WC (P-6m2), WC-type, (10-10)[-12-10] shear, other stress components relaxed | DFT (r2SCAN) | shortest W–C bond length at peak stress among bonds present in the unstrained crystal: 2.11 Å | largest separation of initially neighbouring tungsten and carbon atoms at the highest stress reached: 2.31 Å
gaseous WCp(CO), name: carbonyl(cyclopentadienyl)tungsten | ωB97X-D3(BJ) (remark: a ground state's spin is unsure) | length of the shortest bond between central W and ligand C: 2.001 Å | longest W–C distance from the central atom to a ligand: 2.376 Å | C–W–Cp bond angle: 180 deg